Simulation summary

the Ir-Al compound Ir5Al (space group P4/mmm) was studied in PBEsol+SOC, where its density of states within about 0.2 eV of the Fermi level equals 1.113 states/eV per atom.
Within DFT-LDA, Ca2AlNbO6 (calcium aluminum niobium oxide) (space group Fm-3m) is found to have a mean electron mass of 0.78 electron masses.
Within HISS, the Zr-Pd-Ga compound ZrPd5Ga (space group P4/mmm) (ε_[001] = +1%, uniaxial) is found to have a theoretical band gap of 0.00 eV.
NbZrW2C4 (niobium zirconium tungsten carbide) (space group P2/m) was studied in HSE06 hybrid DFT, where its theoretical band gap equals 0.00 eV.
Within rVV10, Co2NiGa3 (space group P4/mmm) (-0.5% biaxial strain in the (001) plane) is found to have a density of states within about 0.2 eV of the Fermi level of 0.490 states/eV per atom.
ordered GaSe0.625S0.375 (space group P3m1) was studied in HSE06@PBE, where its theoretical smallest direct gap equals 1.984 eV.
Ga4Al4Se7S (space group P3m1) (+4.5% (0001) biaxial strain) was studied in HSE06+D3, where its lattice constant a equals 3.893 Å, its lattice constant c equals 32.15 Å, its density equals 3.823 g/cm³, its mean distance to the nearest neighbour equals 2.480 Å, its shortest distance from Ga to its first shell of neighbours equals 2.424 Å and its longest distance from Ga to its first shell of neighbours equals 2.504 Å.
C3Si (space group Pmma) (biaxially strained by +4.5% in the (001) plane, cell otherwise fixed) was studied in r2SCANh, where its theoretical smallest direct gap equals 1.702 eV, its energy relative to the unstrained cell equals 64.60 meV/atom and its mean in-plane stress, positive in tension equals 26.52 GPa.
the Fe-Co-Al-Ga compound Fe2Co4AlGa (space group P4/nmm) was studied in r2SCAN meta-GGA, where its volume equals 11.4 Å³ per atom.
Within HSE06 hybrid DFT, SiN2 (space group Pa-3) (+1.2% uniaxial strain along [001]) is found to have a theoretical band gap of 6.81 eV.
Within r2SCAN meta-GGA, the Zr-Pd-In compound Zr4Pd5In (space group P4/mmm) (ε_[110] = +1%, uniaxial) is found to have a density of states within about 0.2 eV of the Fermi level of 0.900 states/eV per atom, an energy relative to the unstrained cell of 0.401 meV/atom and a uniaxial stress, positive in tension of 0.575 GPa.
the Ti-Mo-Ni-Al compound TiMoNi2Al4 (space group Pmm2) was studied in PET-OMat-S (machine-learned potential), where its volume equals 14.1 Å³ per atom.